[a mean-field microkinetic model on rev-vdW-DF2 (worse than guessing on published processes)] thermal ALD of NiSi on Ni/Si-terminated NiSi(111) from Ni(acac)2, then SiCl4, then H2, doses: 10 Pa for 2 s then 100 Pa for 10 s then 100 Pa for 10 s, with 5 s purges, acac: acetylacetonate (remark: this model missed its lab check; growth from the precursor alone may be false; the model has no sink for the precursor's carbon, so any that stays limits growth; saturation is unsure, as dense layers rebuild the surface; no growth of NiSi, with solid C favoured; that may be false, as this functional puts deposition too far uphill): net Ni deposition per ALD cycle at 300 °C = 0.0065 atoms/nm², net Si deposition per ALD cycle at 300 °C = 0.010 atoms/nm², net Ni deposition per ALD cycle at 400 °C = 0.12 atoms/nm², net Si deposition per ALD cycle at 400 °C = 0.092 atoms/nm²
[a mean-field microkinetic model on optB88-vdW//rev-vdW-DF2 (worse than guessing on published processes)] thermal-mode ALD Ni on Ni(111) (precursor: NiCl2, co-reactant: NH3), doses: 10 Pa for 2 s then 100 Pa for 10 s, with 5 s purges (remark: this model missed its lab check; growth may be false or begin too cold, as the functionals may put it too far downhill; saturation is unsure, as dense layers rebuild the surface; self-limited growth): net Ni deposition per ALD cycle at 300 °C = 0.48 atoms/nm²